reaction Al(iPr-amd)(C2H5)* → Al(C2H5)* + iPr-amd* on Al/Cu-terminated θ-CuAl2(101), iPr-amd: N,N'-diisopropylacetamidinate
functional: rev-vdW-DF2
remark: this method missed its lab check; a much lower path may exist; DFT didn't follow the whole path
activation energy from the adsorbed reactant: 1.21 eV

reaction Ru(cymene)(chd)* → Ru(cyclo[C(C(CH3)2)CHCHC(CH3)CHCH])(chd)* + H* on Ru(0001) precovered with 5.0 O per nm², 1.59 nm² cell, chd: 1,3-cyclohexadiene, cymene: p-cymene
functional: optB88-vdW//rev-vdW-DF2
remark: the same calculation in rev-vdW-DF2 missed its lab check on clean surfaces' barriers
activation energy from the adsorbed reactant: 0.81 eV
transition-state energy relative to that on the clean surface, both referenced to the gas phase: 0.54 eV

reaction Ni(CH2CHCH2)(Cp)* → Ni(CH2CHCH2)* + (Cp)* on Ni-terminated δ-Ni2Si(100) (axes b < a < c) precovered with 1.9 CH2CHCH2 per nm², A = 1.05 nm²
functional: r²SCAN+rVV10//rev-vdW-DF2
remark: the same calculation in rev-vdW-DF2 missed its lab check on clean surfaces' barriers; the layer rearranges into a higher form than its reference, and a lower one may exist; an adsorbate's ring lies on the surface, and has nearly left its metal
activation energy from the adsorbed reactant: 0.26 eV

reaction MoH2(cyclo[CCHCHCHCH])(Cp)* → MoH2(Cp)* + cyclo[CCHCHCHCH]* on Mo/Si-terminated tetragonal MoSi2(110)
functional: r²SCAN+rVV10//rev-vdW-DF2
remark: the same calculation in rev-vdW-DF2 missed its lab check; an adsorbate's ring lies on the surface, and has nearly left its metal
activation energy from the adsorbed reactant: 1.75 eV

the reaction WOF4* → WF4* + O* on Si-terminated tetragonal WSi2(112) precovered with 5.6 I per nm², 1.24 nm² cell
functional: rev-vdW-DF2
remark: this method missed its lab check on clean surfaces' barriers; the surface itself rearranges; the layer has a lower arrangement that the search missed; the layer rearranges into a higher form than its reference, and a lower one may exist; may include a further rebuilding of the surface; DFT didn't follow the whole path
activation energy from the adsorbed reactant: 2.48 eV

reaction CO* → C* + O* on Al-terminated Ni2Al3(10-11)
functional: RPBE//rev-vdW-DF2
activation energy from the adsorbed reactant: 0.56 eV
transition-state level on the energy profile, with the gas-phase reactant as zero: -0.19 eV

reaction Ni(CH3C(O)CHC(CH2)O)(acac)* → Ni(acac)* + CH3C(O)CHC(CH2)O* on Al-terminated NiAl(100), acac: acetylacetonate
functional: r²SCAN+rVV10//rev-vdW-DF2
remark: the same calculation in rev-vdW-DF2 missed its lab check; the barrier may be far too high, as the path may not begin at the reactant's lowest pose
activation energy from the adsorbed reactant: 0.85 eV

conversion of adsorbed Rh(acac)3 into adsorbed Rh(CH3C(O)CHC(CH2)O)(acac)2 plus adsorbed H on Rh(211) covered beforehand with 0.6 CH3 per nm², 1.78 nm² cell, acac: acetylacetonate
functional: optB88-vdW//rev-vdW-DF2
remark: the same calculation in rev-vdW-DF2 missed its lab check on clean surfaces' barriers
activation energy from the adsorbed reactant: 0.64 eV
transition-state energy relative to that on the clean surface, both referenced to the gas phase: 0.02 eV

elementary step RuH2(PF3)4* → RuH2(PF3)3* + PF3* over the Al termination of RuAl(100) in the presence of preadsorbed hydrogen (13.6 atoms/nm²), A = 1.61 nm²
functional: r²SCAN+rVV10//rev-vdW-DF2
remark: the same calculation in rev-vdW-DF2 missed its lab check on clean surfaces' barriers; an adsorbed state may be short-lived; it may split as it lands; only an estimate, as no saddle converged
activation energy from the adsorbed reactant: 0.78 eV

reaction HfH(cyclo[CCHCHCHCH])CpCl* → HfH(cyclo[CCHCHCHCH])(Cp)* + Cl* on Hf/N-terminated HfN(100)
functional: rev-vdW-DF2
remark: this method missed its lab check
activation energy from the adsorbed reactant: 0.27 eV

acac dissociation from adsorbed Ir(acac)(CO)2 into Ir(CO)2* + acac* on H-precovered Ir(211) (5.5 H/nm²), 1.82 nm² cell, acac: acetylacetonate
functional: r²SCAN+rVV10//rev-vdW-DF2
remark: the same calculation in rev-vdW-DF2 missed its lab check on clean surfaces' barriers; an adsorbed state may be short-lived
activation energy from the adsorbed reactant: 0.33 eV

reaction MoH2Cp2* → MoH2(cyclo[CCHCHCHCH])(Cp)* + H* on Mo(110) precovered with 4.6 H per nm², A = 1.75 nm²
functional: RPBE//rev-vdW-DF2
remark: an adsorbate's ring lies on the surface, and has nearly left its metal
activation energy from the adsorbed reactant: 0.99 eV

SiHI(a) → SiI(a) + H(a) on CoSi2(110)-Co/Si
functional: optB88-vdW//rev-vdW-DF2
remark: the same calculation in rev-vdW-DF2 missed its lab check
activation energy from the adsorbed reactant: 0.30 eV

reaction Hf(CH3O)(MeCp)2(CH3)* → Hf(CH3O)(MeCp)2* + CH3* on Si-terminated HfSi(210) (axes b < c < a)
functional: RPBE//rev-vdW-DF2
remark: the reactant is unbound in this method, so this means little
activation energy from the adsorbed reactant: 0.69 eV

SiH2Cl2* → SiHCl2* + H* on Ni/Si-terminated NiSi(111) with 1.7 preadsorbed CH2CHCH2 per nm², A = 1.16 nm²
functional: RPBE//rev-vdW-DF2
remark: the saddle is mainly another motion than the bond's breaking; the reactant is unbound in this method, so this means little
activation energy from the adsorbed reactant: 0.33 eV

reaction cyclo[CH(Si)CHCHCHCH]* → (Cp)* + Si* on Si-terminated Mo5Si3(110)
functional: optB88-vdW//rev-vdW-DF2
remark: the same calculation in rev-vdW-DF2 missed its lab check
activation energy from the adsorbed reactant: 0.96 eV